Calculations on one impact of a neutral 5 eV H atom on bare Si(100) p(2x2) slab with tilted dimers (incident along the normal, on a line that passes 1.79 Å from Si at the top and 0.84 Å from Si 1.4 Å below the top, slab at 0 K) with r²SCAN molecular dynamics (remark: the total energy wasn't well conserved; one trajectory, not a mean) yield a maximum Si recoil energy in the slab of 0.68 eV.
Calculations on one impact of a neutral 25 eV Ar atom on rearranged NH2/NH-functionalized a-Si3N4 surface (incident along the normal, aimed at a point 0.1 Å from the highest Si atom, on a line that passes 0.60 Å from H 0.7 Å above the top and 0.66 Å from N at the top, slab at 0 K) with r²SCAN molecular dynamics (remark: the total energy wasn't well conserved; one trajectory, not a mean; a learned potential made the glass) yield a maximum Si recoil energy in the slab of 0.96 eV, a maximum N recoil energy in the slab of 10.80 eV and a maximum H recoil energy in the slab of 2.95 eV.